At the DFT-PBE level, Cd4Hg2SeS5 in P3m1, trigonal shows an energy of mixing from Cd2HgS3 and Cd2HgSe3 in the P3m1 structure of 8.492 meV/atom.